DFT results

## an isolated pair of neutral Al and Mn atoms, lowest electronic state found
scalar-relativistic r²SCAN results
highest occupied orbital energy (1 Å apart): -3.50 eV
highest occupied orbital energy (1.1 Å apart): -3.22 eV
highest occupied orbital energy (1.2 Å apart): -3.68 eV
highest occupied orbital energy (1.3 Å apart): -3.86 eV
highest occupied orbital energy (1.4 Å apart): -4.00 eV
highest occupied orbital energy (1.5 Å apart): -4.14 eV

## an isolated pair of neutral Li and Tc atoms, lowest electronic state found
scalar-relativistic r²SCAN results
highest occupied orbital energy (0.35 Å apart): -3.81 eV
highest occupied orbital energy (0.4 Å apart): -3.40 eV
highest occupied orbital energy (0.45 Å apart): -5.01 eV
highest occupied orbital energy (0.5 Å apart): -5.12 eV
highest occupied orbital energy (0.6 Å apart): -5.30 eV
highest occupied orbital energy (0.7 Å apart): -5.28 eV

## an isolated pair of neutral Mo and Pb atoms, lowest electronic state found
scalar-relativistic r²SCAN results
highest occupied orbital energy (0.9 Å apart): -4.61 eV
highest occupied orbital energy (1 Å apart): -4.59 eV
highest occupied orbital energy (1.1 Å apart): -4.55 eV
highest occupied orbital energy (1.2 Å apart): -4.56 eV
highest occupied orbital energy (1.3 Å apart): -4.07 eV
highest occupied orbital energy (1.4 Å apart): -4.42 eV

## an isolated pair of neutral Ge and Se atoms, lowest electronic state found
scalar-relativistic r²SCAN results
highest occupied orbital energy (0.25 Å apart): -2.45 eV
highest occupied orbital energy (0.3 Å apart): -2.58 eV
highest occupied orbital energy (0.35 Å apart): -3.54 eV
highest occupied orbital energy (0.4 Å apart): -5.49 eV
highest occupied orbital energy (0.45 Å apart): -3.91 eV
highest occupied orbital energy (0.5 Å apart): -3.23 eV

## B–W pair (neutral atoms, isolated), lowest electronic state found
scalar-relativistic r²SCAN results
highest occupied orbital energy (1 Å apart): -4.05 eV
highest occupied orbital energy (1.1 Å apart): -4.16 eV
highest occupied orbital energy (1.2 Å apart): -4.03 eV
highest occupied orbital energy (1.3 Å apart): -4.53 eV
highest occupied orbital energy (1.4 Å apart): -4.69 eV
highest occupied orbital energy (1.5 Å apart): -4.83 eV

## Ar–Xe pair (neutral atoms, isolated), lowest electronic state found
scalar-relativistic r²SCAN results
highest occupied orbital energy (2 Å apart): -4.26 eV
highest occupied orbital energy (2.2 Å apart): -5.44 eV
highest occupied orbital energy (2.4 Å apart): -6.43 eV
highest occupied orbital energy (2.6 Å apart): -7.16 eV
highest occupied orbital energy (2.8 Å apart): -7.68 eV
highest occupied orbital energy (3 Å apart): -8.04 eV

## Co–Sr pair (neutral atoms, isolated), lowest electronic state found
scalar-relativistic r²SCAN results
highest occupied orbital energy (0.6 Å apart): -2.25 eV
highest occupied orbital energy (0.7 Å apart): -2.80 eV
highest occupied orbital energy (0.8 Å apart): -2.84 eV
highest occupied orbital energy (0.9 Å apart): -2.89 eV
highest occupied orbital energy (1 Å apart): -2.89 eV
highest occupied orbital energy (1.1 Å apart): -2.87 eV

## H–Ni pair (neutral atoms, isolated), lowest electronic state found
scalar-relativistic r²SCAN results
highest occupied orbital energy (0.6 Å apart): -5.86 eV
highest occupied orbital energy (0.7 Å apart): -5.78 eV
highest occupied orbital energy (0.8 Å apart): -5.65 eV
highest occupied orbital energy (0.9 Å apart): -5.49 eV
highest occupied orbital energy (1 Å apart): -5.33 eV
highest occupied orbital energy (1.1 Å apart): -5.18 eV

## Fe–Cu pair (neutral atoms, isolated), lowest electronic state found
scalar-relativistic r²SCAN results
highest occupied orbital energy (0.25 Å apart): -6.60 eV
highest occupied orbital energy (0.3 Å apart): -4.46 eV
highest occupied orbital energy (0.35 Å apart): -3.97 eV
highest occupied orbital energy (0.4 Å apart): -5.74 eV
highest occupied orbital energy (0.45 Å apart): -5.02 eV
highest occupied orbital energy (0.5 Å apart): -4.68 eV

## N–Xe pair (neutral atoms, isolated), lowest electronic state found
scalar-relativistic r²SCAN results
highest occupied orbital energy (1.1 Å apart): -4.52 eV
highest occupied orbital energy (1.2 Å apart): -4.53 eV
highest occupied orbital energy (1.3 Å apart): -4.56 eV
highest occupied orbital energy (1.4 Å apart): -4.59 eV
highest occupied orbital energy (1.5 Å apart): -4.61 eV
highest occupied orbital energy (1.6 Å apart): -4.62 eV

## an isolated pair of neutral Sc and Kr atoms, lowest electronic state found
scalar-relativistic r²SCAN results
highest occupied orbital energy (2 Å apart): -2.85 eV
highest occupied orbital energy (2.2 Å apart): -3.05 eV
highest occupied orbital energy (2.4 Å apart): -3.19 eV
highest occupied orbital energy (2.6 Å apart): -3.15 eV
highest occupied orbital energy (2.8 Å apart): -3.27 eV
highest occupied orbital energy (3 Å apart): -3.37 eV

## N–Os pair (neutral atoms, isolated), lowest electronic state found
scalar-relativistic r²SCAN results
highest occupied orbital energy (0.2 Å apart): -4.25 eV
highest occupied orbital energy (0.25 Å apart): -4.24 eV
highest occupied orbital energy (0.3 Å apart): -3.97 eV
highest occupied orbital energy (0.35 Å apart): -3.59 eV
highest occupied orbital energy (0.4 Å apart): -3.38 eV
highest occupied orbital energy (0.45 Å apart): -3.26 eV

## Cl–Ge pair (neutral atoms, isolated), lowest electronic state found
scalar-relativistic r²SCAN results
highest occupied orbital energy (0.5 Å apart): -1.84 eV
highest occupied orbital energy (0.6 Å apart): -3.06 eV
highest occupied orbital energy (0.7 Å apart): -2.48 eV
highest occupied orbital energy (0.8 Å apart): -2.39 eV
highest occupied orbital energy (0.9 Å apart): -2.41 eV
highest occupied orbital energy (1 Å apart): -2.46 eV

## an isolated pair of neutral He and Ba atoms, lowest electronic state found
scalar-relativistic r²SCAN results
highest occupied orbital energy (0.35 Å apart): -3.21 eV
highest occupied orbital energy (0.4 Å apart): -3.14 eV
highest occupied orbital energy (0.45 Å apart): -3.08 eV
highest occupied orbital energy (0.5 Å apart): -3.05 eV
highest occupied orbital energy (0.6 Å apart): -3.00 eV
highest occupied orbital energy (0.7 Å apart): -2.31 eV

## F–Ti pair (neutral atoms, isolated), lowest electronic state found
scalar-relativistic r²SCAN results
highest occupied orbital energy (0.4 Å apart): -3.52 eV
highest occupied orbital energy (0.45 Å apart): -3.54 eV
highest occupied orbital energy (0.5 Å apart): -3.33 eV
highest occupied orbital energy (0.6 Å apart): -3.27 eV
highest occupied orbital energy (0.7 Å apart): -3.13 eV
highest occupied orbital energy (0.8 Å apart): -2.92 eV

## an isolated pair of neutral He and Ti atoms, lowest electronic state found
scalar-relativistic r²SCAN results
highest occupied orbital energy (0.25 Å apart): -2.48 eV
highest occupied orbital energy (0.3 Å apart): -2.36 eV
highest occupied orbital energy (0.35 Å apart): -2.27 eV
highest occupied orbital energy (0.4 Å apart): -2.55 eV
highest occupied orbital energy (0.45 Å apart): -4.21 eV
highest occupied orbital energy (0.5 Å apart): -4.25 eV

## an isolated pair of neutral Fe and Mo atoms, lowest electronic state found
scalar-relativistic r²SCAN results
highest occupied orbital energy (0.6 Å apart): -3.25 eV
highest occupied orbital energy (0.7 Å apart): -3.96 eV
highest occupied orbital energy (0.8 Å apart): -4.02 eV
highest occupied orbital energy (0.9 Å apart): -4.17 eV
highest occupied orbital energy (1 Å apart): -3.47 eV
highest occupied orbital energy (1.1 Å apart): -3.40 eV

## H–Ga pair (neutral atoms, isolated), lowest electronic state found
scalar-relativistic r²SCAN results
highest occupied orbital energy (0.6 Å apart): -4.10 eV
highest occupied orbital energy (0.7 Å apart): -4.09 eV
highest occupied orbital energy (0.8 Å apart): -4.22 eV
highest occupied orbital energy (0.9 Å apart): -4.37 eV
highest occupied orbital energy (1 Å apart): -4.52 eV
highest occupied orbital energy (1.1 Å apart): -4.67 eV

## Ca–La pair (neutral atoms, isolated), lowest electronic state found
scalar-relativistic r²SCAN results
highest occupied orbital energy (2 Å apart): -2.43 eV
highest occupied orbital energy (2.2 Å apart): -2.65 eV
highest occupied orbital energy (2.4 Å apart): -2.86 eV
highest occupied orbital energy (2.6 Å apart): -2.86 eV
highest occupied orbital energy (2.8 Å apart): -2.80 eV

## an isolated pair of neutral Se and Pb atoms, lowest electronic state found
scalar-relativistic r²SCAN results
highest occupied orbital energy (0.8 Å apart): -2.50 eV
highest occupied orbital energy (0.9 Å apart): -2.77 eV
highest occupied orbital energy (1 Å apart): -3.09 eV
highest occupied orbital energy (1.1 Å apart): -3.45 eV
highest occupied orbital energy (1.2 Å apart): -3.79 eV
highest occupied orbital energy (1.3 Å apart): -4.10 eV

## an isolated pair of neutral Sr and In atoms, lowest electronic state found
scalar-relativistic r²SCAN results
highest occupied orbital energy (2.2 Å apart): -3.45 eV
highest occupied orbital energy (2.4 Å apart): -3.57 eV
highest occupied orbital energy (2.6 Å apart): -3.42 eV
highest occupied orbital energy (2.8 Å apart): -3.22 eV

## Cd–Te pair (neutral atoms, isolated), lowest electronic state found
scalar-relativistic r²SCAN results
highest occupied orbital energy (2.4 Å apart): -5.22 eV
highest occupied orbital energy (2.6 Å apart): -5.07 eV

## Ru–Ag pair (neutral atoms, isolated), lowest electronic state found
scalar-relativistic r²SCAN results
highest occupied orbital energy (2.4 Å apart): -4.24 eV

## an isolated pair of neutral Si and V atoms, lowest electronic state found
scalar-relativistic r²SCAN results
highest occupied orbital energy (1.6 Å apart): -4.33 eV
highest occupied orbital energy (1.8 Å apart): -4.58 eV
highest occupied orbital energy (2 Å apart): -4.55 eV